DFT results

Ag(NO₂)₂ in C2/m by r2SCAN => calculated Eg 0.18 eV
Ba₂CdZnO₂S₂ in I4̄m2 by HSE06 => calculated Eg 2.02 eV
GaAl(BO3)2 in R32 by HSE06 => calculated Eg 6.72 eV
cubic double perovskite Cs₂BiInBr₆ by HSE06 => calculated Eg 0.72 eV
CsCuAu₂S₂ in C2/m by r2SCAN+rVV10 => calculated Eg 1.41 eV
LaSiP₃ in P2₁/c by HSE06 => calculated Eg 1.27 eV
VSbO4 in I41md by PBE => calculated Eg 0.00 eV
TaI4Br in P-1 by r2SCAN+rVV10 => calculated Eg 1.33 eV
Tl₂SeCl₆ in Fm3̄m by DD-RSH-CAM with spin-orbit coupling => calculated Eg 3.76 eV
LuMn2C2 in P-3m1 by r2SCAN => calculated Eg 0.00 eV
BeGeF₄ in R3 by HSE06+D3 => calculated Eg 6.70 eV
SrLaAuO4 in I4mm by HSE06 => calculated Eg 0.00 eV
Ca₂BeSc₂N₄ in I4/mmm by HSE06 => calculated Eg 1.34 eV
RbAgPdCl₆ in R3 by HSEsol => calculated Eg 1.21 eV
TlSn₂Br₅ in I4/mcm by HSE06 => calculated Eg 2.98 eV
Cr₃Ir₃SiP₂ in Amm2 by PBE => calculated Eg 0.00 eV